Simulation summary

Bi$_{2}$Se$_{3}$ (#11) was studied in r2SCAN+rVV10, where its rms displacement u$_{rms}$ of Bi along [100] at T = 298 K equals 0.131 Å, its Bi rms displacement from equilibrium along b, ⟨u_b²⟩^(1/2), at 298 K equals 0.102 Å, its rms vibrational amplitude of bismuth in the c direction at 298 K equals 0.123 Å, its rms displacement u$_{rms}$ of Se along [100] at T = 298 K equals 0.117 Å, its Se rms displacement from equilibrium along b, ⟨u_b²⟩^(1/2), at 298 K equals 0.105 Å and its rms vibrational amplitude of selenium in the c direction at 298 K equals 0.119 Å. Within r2SCAN+rVV10, AsTeCl (#156) is found to have an rms vibrational amplitude of arsenic in the c direction at 298 K of 0.130 Å, an As RMS displacement ⊥ c at 298 K of 0.105 Å, an rms vibrational amplitude of tellurium in the c direction at 298 K of 0.114 Å, a Te RMS displacement ⊥ c at 298 K of 0.100 Å, an rms vibrational amplitude of chlorine in the c direction at 298 K of 0.124 Å and a Cl RMS displacement ⊥ c at 298 K of 0.148 Å. Within r²SCAN, Cu$_{2}$MgSiSeS$_{3}$ (#8) is found to have an rms displacement u$_{rms}$ of Si along [100] at T = 298 K of 0.085 Å, a Si rms displacement from equilibrium along b, ⟨u_b²⟩^(1/2), at 298 K of 0.086 Å, an rms vibrational amplitude of silicon in the c direction at 298 K of 0.084 Å, an rms displacement u$_{rms}$ of Se along [100] at T = 298 K of 0.093 Å, a Se rms displacement from equilibrium along b, ⟨u_b²⟩^(1/2), at 298 K of 0.098 Å and an rms vibrational amplitude of selenium in the c direction at 298 K of 0.103 Å. ordered CdTe$_{0.75}$Se$_{0.25}$ (#25) was studied in r2SCAN+rVV10, where its rms displacement u$_{rms}$ of Se along [100] at T = 298 K equals 0.129 Å, its Se rms displacement from equilibrium along b, ⟨u_b²⟩^(1/2), at 298 K equals 0.132 Å and its rms vibrational amplitude of selenium in the c direction at 298 K equals 0.144 Å. Within r²SCAN, Cu$_{2}$CdSiSeS$_{3}$ (#8) is found to have an rms displacement u$_{rms}$ of Si along [100] at T = 298 K of 0.085 Å, a Si rms displacement from equilibrium along b, ⟨u_b²⟩^(1/2), at 298 K of 0.086 Å, an rms vibrational amplitude of silicon in the c direction at 298 K of 0.085 Å, an rms displacement u$_{rms}$ of Se along [100] at T = 298 K of 0.093 Å, a Se rms displacement from equilibrium along b, ⟨u_b²⟩^(1/2), at 298 K of 0.101 Å and an rms vibrational amplitude of selenium in the c direction at 298 K of 0.105 Å. CoZr$_{2}$S$_{4}$ (#8) was studied in r²SCAN, where its rms displacement u$_{rms}$ of S along [100] at T = 298 K equals 0.080 Å, its S rms displacement from equilibrium along b, ⟨u_b²⟩^(1/2), at 298 K equals 0.081 Å and its rms vibrational amplitude of sulfur in the c direction at 298 K equals 0.080 Å. Within r²SCAN, MnRhTiSe4 (Cm) is found to have an rms displacement u$_{rms}$ of Ti along [100] at T = 298 K of 0.093 Å, a Ti rms displacement from equilibrium along b, ⟨u_b²⟩^(1/2), at 298 K of 0.094 Å, an rms vibrational amplitude of titanium in the c direction at 298 K of 0.084 Å, an rms displacement u$_{rms}$ of Se along [100] at T = 298 K of 0.093 Å, a Se rms displacement from equilibrium along b, ⟨u_b²⟩^(1/2), at 298 K of 0.087 Å and an rms vibrational amplitude of selenium in the c direction at 298 K of 0.088 Å. Within r²SCAN, ZnTiNb$_{2}$O$_{8}$ (#3) is found to have an rms displacement u$_{rms}$ of Zn along [100] at T = 298 K of 0.085 Å, a Zn rms displacement from equilibrium along b, ⟨u_b²⟩^(1/2), at 298 K of 0.108 Å, an rms vibrational amplitude of zinc in the c direction at 298 K of 0.073 Å, an rms displacement u$_{rms}$ of Ti along [100] at T = 298 K of 0.082 Å, a Ti rms displacement from equilibrium along b, ⟨u_b²⟩^(1/2), at 298 K of 0.076 Å and an rms vibrational amplitude of titanium in the c direction at 298 K of 0.069 Å. PbCo$_{2}$(HPO$_{3}$)$_{3}$ (#8) was studied in r2SCAN+U, where its rms displacement u$_{rms}$ of H along [100] at T = 298 K equals 0.171 Å, its H rms displacement from equilibrium along b, ⟨u_b²⟩^(1/2), at 298 K equals 0.172 Å, its rms vibrational amplitude of hydrogen in the c direction at 298 K equals 0.126 Å, its rms displacement u$_{rms}$ of P along [100] at T = 298 K equals 0.077 Å, its P rms displacement from equilibrium along b, ⟨u_b²⟩^(1/2), at 298 K equals 0.076 Å and its rms vibrational amplitude of phosphorus in the c direction at 298 K equals 0.088 Å. Within r2SCAN+rVV10, BaAg$_{2}$GeSe$_{2}$S$_{2}$ (#5) is found to have an rms displacement u$_{rms}$ of Ge along [100] at T = 298 K of 0.102 Å, a Ge rms displacement from equilibrium along b, ⟨u_b²⟩^(1/2), at 298 K of 0.101 Å, an rms vibrational amplitude of germanium in the c direction at 298 K of 0.095 Å, an rms displacement u$_{rms}$ of Se along [100] at T = 298 K of 0.117 Å, a Se rms displacement from equilibrium along b, ⟨u_b²⟩^(1/2), at 298 K of 0.113 Å and an rms vibrational amplitude of selenium in the c direction at 298 K of 0.108 Å. Cu$_{2}$Sc$_{2}$Ge$_{4}$O$_{13}$ (#11) was studied in r²SCAN, where its rms displacement u$_{rms}$ of Ge along [100] at T = 298 K equals 0.070 Å, its Ge rms displacement from equilibrium along b, ⟨u_b²⟩^(1/2), at 298 K equals 0.080 Å, its rms vibrational amplitude of germanium in the c direction at 298 K equals 0.064 Å, its rms displacement u$_{rms}$ of O along [100] at T = 298 K equals 0.099 Å, its O rms displacement from equilibrium along b, ⟨u_b²⟩^(1/2), at 298 K equals 0.112 Å and its rms vibrational amplitude of oxygen in the c direction at 298 K equals 0.080 Å. Sr$_{2}$Mn$_{2}$SnO$_{8}$ (#12) was studied in r2SCAN+U, where its rms displacement u$_{rms}$ of Sr along [100] at T = 298 K equals 0.073 Å, its Sr rms displacement from equilibrium along b, ⟨u_b²⟩^(1/2), at 298 K equals 0.080 Å, its rms vibrational amplitude of strontium in the c direction at 298 K equals 0.074 Å, its rms displacement u$_{rms}$ of Mn along [100] at T = 298 K equals 0.067 Å, its Mn rms displacement from equilibrium along b, ⟨u_b²⟩^(1/2), at 298 K equals 0.060 Å and its rms vibrational amplitude of manganese in the c direction at 298 K equals 0.059 Å.